Computed values

HSE06 predicts that GaTaO4 [Pnc2] has a highest Γ-point phonon frequency of the simulation cell of 879.6 cm^-1.

MACE-MPA-0 (machine-learned potential) predicts that Ba2CaSrNb2O9 [P-3m1] has a highest Γ-point phonon frequency of the simulation cell of 813.0 cm^-1.

HSE06 gives Ba2SrV2O8 [R-3m] a highest Γ-point phonon frequency of the simulation cell of 927.5 cm^-1.

PBEsol gives Ba8SiGe3O16 [Pm] a highest Γ-point phonon frequency of the simulation cell of 881.0 cm^-1 and a Ba2SiO4–Ba2GeO4 mixing energy (Pnma endmembers as reference) of 1.954 meV atom⁻¹.

r²SCAN predicts that AuCrS2 [R-3m] (+2% biaxial strain in the (10-10) plane) has a highest Γ-point phonon frequency of the simulation cell of 406.4 cm^-1, a largest local spin magnetic moment μ_spin of 2.890 μ_B, an energy relative to the unstrained structure of 10.77 meV atom⁻¹ and an average in-plane stress (tensile positive) of 4.379 GPa.

r²SCAN gives Sn2Sb2Te4Se [Cm] a highest Γ-point phonon frequency of the simulation cell of 145.4 cm^-1 and a Sn2Sb2Se5–Sn2Sb2Te5 mixing energy (Cm endmembers as reference) of 14.82 meV atom⁻¹.

MACE-MPA-0 (machine-learned potential) gives Sc4ZrHg [P4/mmm] a highest Γ-point phonon frequency of the simulation cell of 187.7 cm^-1.

MACE-MPA-0+D3(BJ) (machine-learned potential) predicts that CsPSO2 [Immm] has a highest Γ-point phonon frequency of the simulation cell of 1157 cm^-1.

MACE-MPA-0 (machine-learned potential) predicts that Rb2MnI4 [I4/mmm] (biaxially strained by -2.25% in the (001) plane) has a highest Γ-point phonon frequency of the simulation cell of 163.4 cm^-1, an energy relative to the unstrained structure of 4.543 meV atom⁻¹ and an average in-plane stress (tensile positive) of -0.719 GPa.

r²SCAN predicts that InGa2AlAsP3 [Cm] has a highest Γ-point phonon frequency of the simulation cell of 411.6 cm^-1 and an InGa2AlP4–InGa2AlAs4 mixing energy (P-42m endmembers as reference) of 5.360 meV atom⁻¹.

HSE06 gives CsBaBr3 [R-3c] a highest Γ-point phonon frequency of the simulation cell of 138.7 cm^-1.

PET-OMAD-S (machine-learned potential) gives KCl3 [R-3m] a highest Γ-point phonon frequency of the simulation cell of 271.0 cm^-1.

rVV10 predicts that Tl4CuAg3S4 [I-42m] has a highest Γ-point phonon frequency of the simulation cell of 217.2 cm^-1.

PBE0 predicts that KSePS [Cc] (on the lattice of KSeAsS) has a highest Γ-point phonon frequency of the simulation cell of 556.5 cm^-1.

LDA gives Si3GeS8 [I-42m] a highest Γ-point phonon frequency of the simulation cell of 642.1 cm^-1 and a GeS2–SiS2 mixing energy (P42/nmc endmembers as reference) of -0.353 meV atom⁻¹.

r²SCAN gives CsKNaH2F [I4mm] a highest Γ-point phonon frequency of the simulation cell of 944.1 cm^-1.